First-principles data

When ZrAgKTe₃ [P2₁/m] is calculated with Boltzmann equation in the hybrid HSE06, the coherence fraction κ_C/κ_L at 300 K (HSE06, BTE) is 13.34 %, the highest-to-lowest directional ratio of lattice thermal conductivity κ_l at 300 K obtained by solving the BTE with HSE06 is 4.49, the HSE06-BTE phonon thermal conductivity at 300 K, minimised over all directions is 0.33 W m⁻¹ K⁻¹, the mean ratio of phonon linewidth to phonon frequency at 300 K from the Boltzmann equation with HSE06 force constants is 3.93 % and the HSE06 lattice thermal conductivity κ_lat at 300 K, averaged over x, y and z is 0.90 W m⁻¹ K⁻¹.